Calculated properties

copper gallium tin sulfide (CuGaSnS4) (Imma) | HSE06+D3 | calculated band-gap energy: 1.58 eV
lithium hafnium nitride (LiHf4N5) (I4/m) | r2SCAN+rVV10 | bulk modulus B: 250 GPa